r2SCAN-D4//ωB97X-D3(BJ) predicts that gaseous Ti(MeCp)I3 (name: triiodo(methylcyclopentadienyl)titanium) (remark: not checked against measurements; probably a little low, as the bonds to iodine come out too short) has a vertical electron affinity of 1.82 eV and an anion vertical detachment energy of 2.31 eV.

LDA on PBEsol geometries predicts that chemical (antisite) disorder in tetragonal Al4Ca in #139 (long-range atomic order 0.75, ordered limit 1, random limit 0) (remark: the lattice partly rebuilt itself on relaxing; a cell changed shape, which a film might not allow) has a density of states at the Fermi level of 0.39 states/(eV atom) and an energy above the perfect crystal of 0.078 eV/atom.

HISS predicts that an O vacancy with added 2 H near the interface of amorphous HfO2 on amorphous InGa3Zn2O8 (6.3 Å into the amorphous InGa3Zn2O8 from interface 1) (remark: one site in one model; the passivant doesn't stay bonded at the defect; a nearby site is lower; a lower state of another sort isn't counted; not checked against measurements) has a binding energy (positive if bound) relative to 2 free H atoms (Fermi level at the CBM of amorphous InGa3Zn2O8) of 4.15 eV.

harmonic transition-state theory on optB88-vdW//rev-vdW-DF2 gives the reaction Ru(Me-amd)(CO)2* → Ru(Me-amd)(CO)* + CO* on Ru(0001) (Me-amd: N,N'-dimethylacetamidinate) (remark: the same calculation in rev-vdW-DF2 missed its lab check on barriers) a log10 of the forward rate constant in s⁻¹ (200 °C) of 8.4, a log10 of the forward rate constant in s⁻¹ (300 °C) of 9.3, a log10 of the forward rate constant in s⁻¹ (400 °C) of 9.9 and a log10 of the backward rate constant in s⁻¹ (300 °C, per site at unit coverages) of 6.5.

LC-ωPBE-D3(BJ)/SMD//B3LYP-D4 predicts that the aq. reaction producing HCl + SiFCl(OH)2 from HF + SiCl2(OH)2 (undissociated solutes at 1 mol L⁻¹ in pure water, no explicit solvent molecules) (remark: checked against only a few measurements; the continuum hydrates HF too weakly) has a Gibbs energy of reaction at 25 °C of -41.6 kJ/mol.

DFT-HSE06 gives the complex formed by hydrogen at an interstitial site and a carbon self-interstitial in diamond (carbon) (lowest-energy configuration for each charge state) a lowest principal value of the elastic dipole (positive if it expands the crystal) (charge 0) of 22.3 eV, a middle principal value of the elastic dipole (positive if it expands the crystal) (charge 0) of 22.5 eV and a highest principal value of the elastic dipole (positive if it expands the crystal) (charge 0) of 65.3 eV.

DFT (LDA) gives wurtzite-type Al0.67Sc0.33N with gallium substituted on 8.33% of the cation sites ((0001) film, biaxial strain ε = -1%, one Al28Sc16Ga4N48 quasirandom cell, lowest-lying unconstrained +P to −P path found, 48 f.u.) (remark: not checked against measurements) a switching barrier of 73.7 meV per formula unit.

scalar-relativistic r2SCAN gives the hydrogen–sodium neutral-atom pair in isolation (μ < 0 if Na is δ−, lowest-energy electronic solution found) a dipole moment (1.2 Å apart) of 4.70 D, a dipole moment (1.3 Å apart) of 4.96 D and a dipole moment (1.4 Å apart) of 5.21 D.

r2SCAN+rVV10 predicts that the etch step (*O)2Si(OH)2 + HCOOH(g) → (*O)Si(OCHO)(OH)2 + *OH (HCOOH breaking the Si-O back bond) on α-quartz SiO2(0001) with a silanol number of 9.7 OH/nm² (all geminal) (simulation box with 1.44 nm² in-plane area) has a highest occupied level of the slab (before the step, relative to vacuum) of -8.38 eV, a lowest unoccupied level of the slab (before the step, relative to vacuum) of -1.92 eV and a change in the cell's outward dipole (at the transition state, from the surface before the step) of 0.08 e Å.

RPBE//r2SCAN+rVV10 gives the removal of one surface atom as SiBr2(g) on initially bare Si(100), with buckled dimers (p(2×2)), after adsorbing 6.8 Br per nm² (1.18 nm² cell) (remark: not checked against measurements; an upper bound) a removal energy (at the easiest site found, with any ligands taken from the surface) of 3.73 eV.

PBE0-D3(BJ) on r2SCAN+rVV10 geometries gives the reaction In-O + HF → In-F + H-O of one molecule with one In-O bond in amorphous In2O3 (at one 2.18 Å bond picked as typical, with the attacked In bonded to 6 O, and the leaving O to 4 In at angles of 102°, 104° and 128° to the bond) (remark: a learned potential made the glass; the molecule falls apart with no barrier) a theoretical gap of the cell at Γ (in the product) of 2.67 eV.

DFT-HSE06 predicts that F-doped amorphous In-Zn-O (one F_O, In:Zn = 1:1) (parent site O, CN = 3: Zn 1.95 Å, In 2.05 Å, In 2.11 Å, Fermi level: CBM, references: ½F2, ½O2) (remark: a learned potential made the glass; not checked against measurements; one site in one model) has a formation energy (charge +1) of -1.35 eV.